DFT results

| compound | system | functional | remark | ¹¹⁵In NMR quadrupolar coupling parameter C_Q [MHz] | η_Q |
|---|---|---|---|---|---|
| amorphous In-Zn-O with In:Zn = 2:1 | In atom (with a share of the trapped electrons; neighbours O at 2.13, 2.13, 2.15 and 2.53 Å; nearest metal In at 2.84 Å; 2.26 Å from the defect) at an O vacancy holding one H (charge -1; as H on metal; the missing O was bonded to 4 In; nearest metals In at 2.0 Å, In at 2.2 Å, In at 2.3 Å, In at 2.6 Å and Zn at 3.5 Å) | LAK on r2SCAN geometries | such values missed their lab check, which had only other elements; a learned potential made the glass; it may ionize in a larger cell; metals trap two of the electrons, and in HSE06 such forms are almost never as stable as charge +1; the sign means little, as η is near 1 | -190 | 0.86 |